Calculated properties

NaMgNpCl$_6$ (space group P$\bar{3}$1c); r2SCAN+U; zz component of the Na electric-field-gradient tensor in its principal axis system: 0.025 ×10²¹ V/m²; EFG asymmetry parameter η at the Na site: 0.00; magnitude of e²qQ/h at the Na site: 0.062 MHz; position of the highest-frequency peak in the sodium NQR spectrum: 0.031 MHz; zz component of the Mg electric-field-gradient tensor in its principal axis system: 0.041 ×10²¹ V/m²; EFG asymmetry parameter η at the Mg site: 0.00